Simulation summary

BPTeSe3 [P1] | r2SCAN+rVV10 | atomic volume: 26.7 Å³ per atom